Relaxed structures from a DFT study of As on Ga's site at the As core of the Lomer edge dislocation in GaAs (F-43m)

They can include metastable forms and reference structures, such as a clean host or a free molecule. Learned potentials proposed many of the starting structures, and made any amorphous part.

The defect in the dipole's cell (As281Ga279, charge -1, net moment 1 μB), relaxed in r2SCAN:
560
Lattice="19.9079 -20.1493 -2.0116 19.9108 20.1493 1.9971 0 0 16.0337" pbc="T T T"
Ga 20.1 -17.874 -0.013
As 18.138 -16.479 0.008
As 22.148 -16.465 0.025
Ga 24.448 -12.262 -0.005
Ga 20.453 -12.235 -0.006
Ga 16.549 -12.14 -0.008
Ga 12.639 -11.99 -0.007
As 26.522 -10.877 -0.009
As 22.463 -10.798 -0.007
As 10.621 -10.682 -0.005
As 14.639 -10.679 -0.007
As 18.535 -10.75 -0.007
Ga 8.623 -6.674 -0.004
Ga 12.59 -6.672 -0.006
Ga 16.493 -6.562 -0.007
Ga 20.365 -6.472 -0.008
Ga 24.378 -6.466 -0.01
Ga 28.464 -6.394 -0.011
Ga 32.535 -6.425 -0.012
As 10.605 -5.361 -0.004
As 6.716 -5.221 -0.004
As 14.497 -5.223 -0.005
As 18.35 -5.035 -0.007
As 22.316 -5.025 -0.009
As 26.354 -4.979 -0.009
As 34.632 -5.026 -0.013
As 30.503 -4.882 -0.012
Ga 9.398 -1.237 -0.004
Ga 11.83 -1.241 -0.004
As 37.334 -0.93 -0.016
Ga 5.558 -0.806 -0.002
Ga 15.675 -0.821 -0.006
Ga 19.692 -0.74 -0.008
Ga 23.733 -0.699 -0.008
Ga 33.231 -0.694 -0.013
Ga 1.503 -0.624 -0.001
Ga 27.806 -0.63 -0.011
As 19.563 -19.361 1.95
Ga 18.314 -15.068 2.004
Ga 22.308 -15.083 2.028
As 24.383 -13.698 2.011
As 20.351 -13.648 2.004
As 16.48 -13.515 1.997
Ga 18.529 -9.356 1.997
Ga 22.459 -9.356 1.997
Ga 26.502 -9.393 1.997
Ga 10.614 -9.336 1.998
Ga 14.623 -9.332 1.997
As 8.603 -8.019 2
As 12.619 -8.016 1.998
As 16.574 -7.931 1.998
As 20.469 -7.895 1.997
As 24.467 -7.924 1.996
As 28.505 -7.886 1.996
Ga 10.601 -4.028 2
Ga 6.824 -3.857 2.001
Ga 14.379 -3.863 1.999
Ga 18.155 -3.622 1.997
Ga 22.127 -3.593 1.995
Ga 34.686 -3.619 2.026
Ga 26.216 -3.522 1.995
Ga 30.487 -3.387 1.996
As 8.777 -2.509 1.999
As 12.43 -2.516 2.001
As 5.096 -2.208 1.996
As 16.104 -2.213 1.998
As 20.044 -2.146 1.996
As 24.055 -2.118 1.997
As 28.208 -2.024 1.995
As 32.768 -2.045 2.007
Ga 8.198 1.914 2.002
Ga 13.05 1.909 1.999
Ga 4.088 2.119 2.003
Ga 17.182 2.097 1.997
Ga 21.198 2.146 1.997
Ga 25.129 2.209 1.995
Ga 36.037 2.171 1.988
Ga 28.81 2.669 1.99
Ga 32.288 2.656 1.986
As 10.626 3.105 2.001
As 6.268 3.481 2.004
As 14.995 3.463 1.998
As 19.102 3.581 1.998
As 23.07 3.644 1.996
As 26.785 3.925 1.992
As 34.338 3.872 1.964
As 30.554 4.259 1.989
Ga 8.604 7.715 2.002
Ga 12.632 7.709 2
Ga 16.71 7.857 1.999
Ga 20.699 7.902 1.996
Ga 24.597 8.007 1.995
Ga 28.514 8.166 1.992
As 10.615 9.231 2.001
As 14.629 9.251 2
As 18.684 9.335 1.997
As 22.608 9.396 1.995
As 26.505 9.469 1.994
Ga 24.628 13.596 1.995
Ga 16.734 13.669 1.998
Ga 20.754 13.682 1.997
As 18.79 15.122 1.997
As 22.764 15.121 1.996
As 36.814 -2.242 2.052
Ga 19.947 -18.001 3.986
As 22.047 -16.552 3.996
As 18.087 -16.49 4.001
Ga 24.448 -12.261 4.012
Ga 20.449 -12.23 4.005
Ga 16.543 -12.138 4.002
Ga 12.639 -11.996 3.993
As 26.521 -10.875 4.005
As 22.461 -10.797 4.004
As 10.622 -10.686 3.999
As 14.634 -10.677 4.001
As 18.53 -10.748 4.002
Ga 8.625 -6.678 4.005
Ga 12.59 -6.674 4.002
Ga 16.492 -6.562 4.002
Ga 20.365 -6.47 4
Ga 24.38 -6.463 3.999
Ga 28.468 -6.391 4
Ga 32.537 -6.427 4.014
As 10.606 -5.362 4.004
As 6.719 -5.223 4.004
As 14.497 -5.224 4.003
As 18.35 -5.035 4.001
As 22.316 -5.024 4
As 26.357 -4.977 4
As 34.641 -5.036 4.03
As 30.51 -4.881 4.001
Ga 9.39 -1.237 4.003
Ga 11.825 -1.238 4.003
Ga 5.538 -0.817 4.001
Ga 15.674 -0.821 4.002
Ga 1.517 -0.731 3.996
Ga 19.691 -0.74 4.001
Ga 23.731 -0.698 4.001
Ga 37.314 -0.679 3.983
Ga 27.807 -0.626 4
Ga 33.236 -0.637 3.999
As 7.743 0.531 4.002
As 13.477 0.527 4.003
As 3.669 0.705 3.999
As 17.552 0.694 4.001
As 21.587 0.745 4.001
As 25.619 0.825 4
As 35.434 0.835 3.996
As 29.287 1.334 3.998
As 31.776 1.333 3.996
Ga 10.621 4.63 4.006
Ga 6.415 4.919 4.011
Ga 14.833 4.905 4.003
Ga 18.888 5.004 4.002
Ga 22.849 5.057 4
Ga 26.686 5.299 3.996
Ga 34.399 5.269 3.974
Ga 30.537 5.564 3.992
As 8.591 6.213 4.008
As 12.654 6.206 4.005
As 16.798 6.405 4.003
As 20.812 6.48 4
As 24.67 6.628 3.998
As 28.526 6.828 3.994
As 32.557 6.809 3.985
Ga 10.606 10.73 4.007
Ga 14.63 10.737 4.005
Ga 18.678 10.781 4.001
Ga 22.604 10.793 3.999
Ga 26.509 10.817 3.997
As 12.615 12.242 4.01
As 16.662 12.21 4.003
As 24.556 12.221 3.997
As 20.659 12.252 3.999
Ga 18.963 16.558 3.999
Ga 22.931 16.555 3.988
As 21.037 18.041 3.971
As 19.552 -19.392 6.004
Ga 18.305 -15.081 6.005
Ga 22.259 -15.137 6.003
As 20.338 -13.656 6.005
As 24.348 -13.73 6.002
As 16.478 -13.516 6.006
Ga 18.526 -9.354 6.005
Ga 22.458 -9.351 6.004
Ga 26.507 -9.386 6.003
Ga 10.618 -9.345 6.008
Ga 14.62 -9.332 6.006
As 8.608 -8.025 6.008
As 12.618 -8.016 6.007
As 16.571 -7.931 6.007
As 20.467 -7.893 6.005
As 24.468 -7.921 6.003
As 28.51 -7.882 6.004
Ga 10.608 -4.029 6.008
Ga 6.836 -3.861 6.008
Ga 14.381 -3.862 6.007
Ga 18.157 -3.622 6.005
Ga 22.13 -3.592 6.004
Ga 26.224 -3.519 6.004
Ga 34.811 -3.528 5.999
Ga 30.518 -3.375 6.001
As 8.784 -2.512 6.008
As 12.432 -2.513 6.008
As 5.112 -2.211 6.008
As 16.106 -2.213 6.006
As 20.046 -2.146 6.005
As 24.059 -2.118 6.005
As 36.986 -2.12 5.986
As 28.22 -2.021 6.003
As 32.822 -2.025 6.004
Ga 8.175 1.908 6.008
Ga 13.046 1.908 6.007
Ga 4.048 2.103 6.007
Ga 17.179 2.097 6.005
Ga 21.194 2.146 6.005
Ga 25.122 2.209 6.004
Ga 35.949 2.213 6.003
Ga 28.795 2.673 6.002
Ga 32.266 2.672 6.001
As 10.614 3.101 6.008
As 6.238 3.47 6.009
As 14.992 3.462 6.007
As 19.099 3.581 6.006
As 23.064 3.645 6.004
As 26.772 3.929 6.003
As 34.289 3.924 5.999
As 30.53 4.269 6
Ga 8.601 7.714 6.013
Ga 12.632 7.709 6.01
Ga 16.71 7.857 6.007
Ga 20.699 7.902 6.004
Ga 24.596 8.007 6.002
Ga 28.513 8.165 5.999
As 10.614 9.23 6.012
As 14.63 9.251 6.01
As 18.684 9.336 6.006
As 22.608 9.397 6.003
As 26.504 9.469 6.001
Ga 24.627 13.598 5.998
Ga 16.743 13.666 6.01
Ga 20.759 13.681 6.001
As 18.798 15.123 6.006
As 22.766 15.128 5.994
Ga 19.947 -18.001 8.023
As 22.047 -16.552 8.01
As 18.087 -16.49 8.009
Ga 24.446 -12.262 7.993
Ga 20.448 -12.231 8.005
Ga 16.542 -12.139 8.01
Ga 12.639 -11.996 8.021
As 26.52 -10.877 7.999
As 22.461 -10.797 8.004
As 10.622 -10.685 8.017
As 14.634 -10.677 8.011
As 18.529 -10.748 8.009
Ga 8.629 -6.678 8.012
Ga 12.592 -6.674 8.012
Ga 16.493 -6.561 8.011
Ga 20.367 -6.47 8.009
Ga 24.383 -6.462 8.007
Ga 28.475 -6.387 8.006
Ga 32.565 -6.396 8.005
As 10.609 -5.362 8.012
As 6.723 -5.225 8.013
As 14.498 -5.223 8.012
As 18.351 -5.035 8.01
As 22.318 -5.024 8.008
As 26.362 -4.976 8.008
As 34.683 -4.985 8.004
As 30.521 -4.872 8.005
Ga 9.391 -1.237 8.012
Ga 11.826 -1.238 8.012
Ga 5.542 -0.82 8.014
Ga 15.674 -0.821 8.01
Ga 1.531 -0.736 8.016
Ga 19.691 -0.74 8.009
Ga 23.731 -0.697 8.009
Ga 37.325 -0.697 8.002
Ga 27.807 -0.625 8.006
Ga 33.25 -0.627 8.005
As 7.742 0.529 8.014
As 13.477 0.527 8.011
As 3.67 0.701 8.015
As 17.552 0.694 8.009
As 21.587 0.745 8.009
As 25.618 0.826 8.008
As 35.441 0.827 8.003
As 29.284 1.335 8.007
As 31.773 1.333 8.004
Ga 10.614 4.626 8.012
Ga 6.399 4.911 8.014
Ga 14.831 4.904 8.011
Ga 18.886 5.004 8.01
Ga 22.846 5.058 8.008
Ga 26.681 5.302 8.007
Ga 34.378 5.301 8.003
Ga 30.528 5.57 8.006
As 8.579 6.205 8.012
As 12.65 6.203 8.012
As 16.796 6.404 8.011
As 20.81 6.48 8.009
As 24.666 6.631 8.008
As 28.518 6.833 8.007
As 32.539 6.83 8.004
Ga 10.607 10.729 8.02
Ga 14.636 10.738 8.014
Ga 18.683 10.781 8.011
Ga 22.607 10.793 8.007
Ga 26.51 10.817 8.005
As 12.618 12.24 8.026
As 16.669 12.21 8.015
As 24.558 12.223 8.003
As 20.663 12.253 8.007
Ga 22.968 16.532 8.006
Ga 19.006 16.556 8.01
As 21.082 18.012 8.004
Ga 18.314 -15.068 10.006
Ga 22.307 -15.084 9.979
As 24.382 -13.7 9.994
As 20.35 -13.648 10.005
As 16.48 -13.515 10.014
Ga 18.529 -9.356 10.013
Ga 22.459 -9.356 10.01
Ga 26.503 -9.394 10.006
Ga 10.614 -9.336 10.018
Ga 14.624 -9.332 10.016
As 8.604 -8.019 10.019
As 12.62 -8.016 10.017
As 16.575 -7.931 10.015
As 20.47 -7.895 10.012
As 24.468 -7.924 10.01
As 28.507 -7.887 10.006
Ga 10.608 -4.029 10.017
Ga 6.836 -3.861 10.017
Ga 14.381 -3.862 10.016
Ga 18.157 -3.622 10.014
Ga 22.13 -3.593 10.012
Ga 26.224 -3.519 10.012
Ga 34.811 -3.528 10.008
Ga 30.518 -3.376 10.009
As 8.784 -2.512 10.017
As 12.432 -2.513 10.017
As 5.112 -2.211 10.021
As 16.106 -2.213 10.014
As 20.046 -2.146 10.013
As 24.059 -2.118 10.013
As 36.986 -2.12 10.018
As 28.22 -2.021 10.01
As 32.822 -2.025 10.005
Ga 8.175 1.908 10.019
Ga 13.046 1.908 10.015
Ga 4.048 2.103 10.024
Ga 17.179 2.097 10.013
Ga 21.194 2.146 10.014
Ga 25.121 2.209 10.012
Ga 35.949 2.213 10.002
Ga 28.795 2.673 10.012
Ga 32.266 2.672 10.006
As 10.614 3.101 10.017
As 6.237 3.47 10.018
As 14.992 3.462 10.015
As 19.099 3.581 10.015
As 23.064 3.645 10.013
As 26.772 3.929 10.012
As 34.289 3.924 10.008
As 30.53 4.269 10.011
Ga 8.598 7.71 10.014
Ga 12.632 7.706 10.015
Ga 16.712 7.856 10.015
Ga 20.701 7.902 10.013
Ga 24.597 8.008 10.013
Ga 28.512 8.167 10.013
As 10.611 9.222 10.015
As 14.631 9.248 10.016
As 18.686 9.334 10.014
As 22.609 9.399 10.013
As 26.503 9.472 10.013
Ga 24.636 13.59 10.011
Ga 16.754 13.677 10.015
Ga 20.766 13.677 10.014
As 18.814 15.123 10.014
As 22.778 15.118 10.012
As 19.563 -19.361 10.058
Ga 20.099 -17.875 12.022
As 18.138 -16.479 12.002
As 22.148 -16.466 11.982
Ga 24.448 -12.263 12.01
Ga 20.453 -12.235 12.015
Ga 16.549 -12.14 12.019
Ga 12.639 -11.99 12.022
As 26.522 -10.877 12.011
As 22.463 -10.799 12.015
As 10.621 -10.682 12.022
As 14.639 -10.678 12.02
As 18.535 -10.75 12.017
Ga 8.624 -6.675 12.023
Ga 12.591 -6.673 12.02
Ga 16.494 -6.562 12.019
Ga 20.366 -6.472 12.017
Ga 24.38 -6.465 12.014
Ga 28.466 -6.393 12.011
Ga 32.537 -6.428 11.995
As 10.607 -5.362 12.021
As 6.718 -5.221 12.023
As 14.498 -5.224 12.02
As 18.351 -5.035 12.018
As 22.317 -5.025 12.016
As 26.357 -4.978 12.014
As 34.64 -5.036 11.976
As 30.508 -4.882 12.009
Ga 9.389 -1.237 12.021
Ga 11.825 -1.238 12.022
Ga 5.538 -0.817 12.028
Ga 15.674 -0.821 12.019
Ga 1.517 -0.731 12.036
Ga 19.691 -0.74 12.017
Ga 23.731 -0.698 12.017
Ga 37.313 -0.679 12.02
Ga 27.807 -0.626 12.012
Ga 33.236 -0.637 12.01
As 7.743 0.531 12.025
As 13.477 0.527 12.02
As 3.668 0.705 12.032
As 17.553 0.694 12.017
As 21.587 0.745 12.017
As 25.619 0.825 12.015
As 35.434 0.835 12.01
As 29.287 1.334 12.016
As 31.776 1.332 12.011
Ga 10.621 4.628 12.019
Ga 6.414 4.917 12.018
Ga 14.834 4.904 12.019
Ga 18.888 5.004 12.019
Ga 22.849 5.058 12.017
Ga 26.686 5.3 12.018
Ga 34.399 5.269 12.033
Ga 30.536 5.565 12.019
As 8.59 6.21 12.019
As 12.654 6.204 12.02
As 16.799 6.404 12.02
As 20.813 6.48 12.018
As 24.67 6.629 12.017
As 28.525 6.829 12.017
As 32.557 6.81 12.024
Ga 10.606 10.728 12.013
Ga 14.635 10.738 12.018
Ga 18.682 10.781 12.018
Ga 22.606 10.794 12.018
Ga 26.509 10.819 12.018
As 12.617 12.239 12.007
As 16.669 12.21 12.015
As 24.557 12.224 12.02
As 20.662 12.254 12.02
Ga 22.968 16.532 12.02
Ga 19.006 16.556 12.018
As 21.082 18.012 12.022
As 19.689 -19.13 14.022
Ga 18.318 -15.082 14.022
Ga 22.305 -15.09 14.02
As 20.35 -13.653 14.021
As 24.382 -13.703 14.019
As 16.488 -13.518 14.023
Ga 18.53 -9.357 14.022
Ga 22.46 -9.357 14.02
Ga 26.503 -9.394 14.018
Ga 10.615 -9.336 14.025
Ga 14.624 -9.332 14.023
As 8.604 -8.019 14.026
As 12.62 -8.015 14.024
As 16.575 -7.931 14.023
As 20.47 -7.895 14.021
As 24.467 -7.924 14.019
As 28.505 -7.886 14.017
Ga 10.601 -4.028 14.025
Ga 6.823 -3.856 14.027
Ga 14.38 -3.862 14.024
Ga 18.156 -3.622 14.022
Ga 22.127 -3.594 14.02
Ga 34.684 -3.619 13.982
Ga 26.215 -3.523 14.019
Ga 30.486 -3.387 14.014
As 8.776 -2.509 14.026
As 12.43 -2.516 14.024
As 5.096 -2.207 14.033
As 16.104 -2.213 14.023
As 36.813 -2.242 13.951
As 20.045 -2.146 14.021
As 24.055 -2.119 14.021
As 28.208 -2.025 14.017
As 32.767 -2.045 14.001
Ga 8.198 1.914 14.026
Ga 13.05 1.909 14.024
Ga 4.088 2.119 14.028
Ga 17.182 2.097 14.022
Ga 21.199 2.146 14.022
Ga 25.129 2.209 14.02
Ga 36.038 2.171 14.017
Ga 28.81 2.669 14.024
Ga 32.288 2.656 14.021
As 10.626 3.104 14.024
As 6.268 3.48 14.024
As 14.996 3.462 14.024
As 19.102 3.581 14.023
As 23.07 3.644 14.021
As 26.785 3.925 14.022
As 34.338 3.872 14.043
As 30.554 4.259 14.021
Ga 8.604 7.714 14.023
Ga 12.633 7.709 14.023
Ga 16.711 7.857 14.023
Ga 20.7 7.902 14.022
Ga 24.597 8.007 14.021
Ga 28.514 8.166 14.02
As 10.616 9.23 14.022
As 14.63 9.251 14.023
As 18.685 9.336 14.022
As 22.609 9.397 14.022
As 26.505 9.469 14.021
Ga 24.627 13.599 14.025
Ga 16.743 13.666 14.02
Ga 20.758 13.681 14.026
As 18.797 15.123 14.022
As 22.766 15.129 14.031
As 7.761 0.537 16.031
As 13.479 0.527 16.028
As 3.705 0.723 16.032
As 17.554 0.694 16.026
As 21.589 0.744 16.026
As 35.503 0.712 16.019
As 25.622 0.824 16.024
As 29.298 1.321 16.024
As 31.794 1.309 16.02
Ga 10.624 4.63 16.029
Ga 6.42 4.92 16.031
Ga 14.835 4.905 16.028
Ga 18.889 5.004 16.027
Ga 22.85 5.057 16.025
Ga 26.686 5.3 16.024
Ga 34.395 5.287 16.02
Ga 30.539 5.565 16.022
As 8.594 6.215 16.03
As 12.656 6.206 16.028
As 16.799 6.405 16.028
As 20.813 6.48 16.026
As 24.67 6.628 16.025
As 28.527 6.828 16.023
As 32.553 6.82 16.021
Ga 10.606 10.729 16.027
Ga 14.63 10.737 16.028
Ga 18.678 10.781 16.027
Ga 22.604 10.793 16.026
Ga 26.509 10.818 16.024
As 12.615 12.242 16.024
As 16.662 12.21 16.027
As 24.556 12.221 16.025
As 20.659 12.252 16.028
Ga 18.962 16.558 16.03
Ga 22.931 16.556 16.037
As 21.036 18.041 16.055
